First-principles data

Task: estimate the r2SCAN result for the 119Sn Mössbauer spectrum of Ni-Rh-Sn compound NiRh2Sn4 [R-3m].
Answer: mean isomer shift against CaSnO3 or SnO2 1.87 mm/s